Within DFT (r2SCAN), nickel selenide (Ni<sub>3</sub>Se<sub>4</sub>) (space group Fd-3m, #227) is found to have a formation energy per atom of -0.37 eV/atom. Within r²SCAN+rVV10, NbSeO<sub>4</sub> (space group Cmm2, #35) is found to have a formation energy per atom of -1.90 eV/atom. calcium iron oxide (Ca<sub>11</sub>Fe<sub>2</sub>O<sub>14</sub>) (space group P-3m1, #164) was studied in r²SCAN+U, where its formation energy per atom equals -2.99 eV/atom. Within DFT (r2SCAN), MoRe3C2 (space group P-6m2) is found to have a formation energy per atom of 0.04 eV/atom. Within DFT (r2SCAN), ytterbium copper oxide (YbCuO<sub>2</sub>) (space group P4/mmm, #123) is found to have a formation energy per atom of -2.14 eV/atom. Within DFT (r2SCAN), Cu4MgO3 (space group P2/c) is found to have a formation energy per atom of -1.07 eV/atom. the Ti-In-Sn compound TiIn<sub>2</sub>Sn (space group P4/mmm, #123) was studied in DFT (r2SCAN), where its formation energy per atom equals -0.10 eV/atom. Within DFT (r2SCAN), Sr<sub>2</sub>CuNiCoFeN<sub>4</sub> (space group P-1, #2) is found to have a formation energy per atom of -0.45 eV/atom.